First-principles data

Within HSE06, Ag2S5 (silver sulfide) (C2) is found to have a computed direct gap Eg^dir of 2.17 eV and a computed band gap in the presence of spin-orbit coupling of 1.51 eV. Within r2SCAN, the (001) surface plane of TiNi14Si (titanium nickel silicide) (C2/m) (remark: on the TiNi8Si3 side of (001), with the saddle 0.45 eV below the gas) is found to have a r2SCAN activation energy for NH3 dissociation from the gas phase of 0.00 eV. Within HSE06, ordered Na0.5Li1.5S (P2_1/m) is found to have a computed band gap Eg of 4.68 eV. KHf4Ta2N9 (potassium hafnium tantalum nitride) (P-1) was studied in r2SCAN, where its magnetization M equals 0.00 μ_B/atom.